At the r²SCAN+rVV10 level, ordered Si<sub>0.75</sub>Ge<sub>0.25</sub>S<sub>2</sub> (I-42m, #121) (remark: doubtful: it includes the strain energy of another functional's geometry) shows a heat of formation of -0.69 eV atom⁻¹.
At the SevenNet-l3i5 (machine-learned potential) level, CuRh<sub>4</sub>Sr<sub>2</sub>Sb<sub>3</sub> (P-4m2, #115) shows a heat of formation of -0.59 eV atom⁻¹.
At the r²SCAN level, Ti5In11 (P4mm) shows a heat of formation of -0.16 eV atom⁻¹.
At the r²SCAN+D3(BJ) level, C4H5N3Te (P-1) shows a heat of formation of 0.05 eV atom⁻¹.
According to GGA-PBEsol, yttrium disilicide (Cmcm, #63) has a heat of formation of -0.59 eV atom⁻¹.
According to MACE-MPA-0 (machine-learned potential), Ta<sub>7</sub>Hf (P4/mmm, #123) has a heat of formation of 0.05 eV atom⁻¹.
At the GGA-PBEsol level, PtSnS<sub>4</sub> (P-4m2, #115) shows a heat of formation of -0.45 eV atom⁻¹.
According to r²SCAN, GaB<sub>2</sub>As<sub>3</sub> (Imm2, #44) has a heat of formation of -0.10 eV atom⁻¹.
At the rVV10 level, Ga2Te2ClBr (Cm) shows a heat of formation of -0.68 eV atom⁻¹.
At the r²SCAN level, cesium manganese iodide (Pm-3m, #221) shows a heat of formation of -1.35 eV atom⁻¹.
According to rev-vdW-DF2, ScGeSbS<sub>4</sub> (R3m, #160) has a heat of formation of -0.93 eV atom⁻¹.
At the HSE06 level, MnTe<sub>5</sub> (Cmmm, #65) (remark: not the ground state; doubtful: it includes the strain energy of another functional's geometry) shows a heat of formation of -0.13 eV atom⁻¹.
According to r²SCAN, CdIn<sub>2</sub>CaCl<sub>6</sub> (R3, #146) has a heat of formation of -1.58 eV atom⁻¹.
According to RPA@r²SCAN, CuAu-ordered copper gallium sulfide (P-4m2, #115) has a heat of formation of -0.80 eV atom⁻¹.
According to GGA-PBEsol, BiTl<sub>4</sub>Cu<sub>4</sub>Cs<sub>4</sub>Sb<sub>3</sub> (R3m, #160) has a heat of formation of -0.15 eV atom⁻¹.
According to PET-MAD-S 1.6 (machine-learned potential), Pb<sub>2</sub>ZnCa<sub>4</sub> (R-3m, #166) has a heat of formation of -0.58 eV atom⁻¹.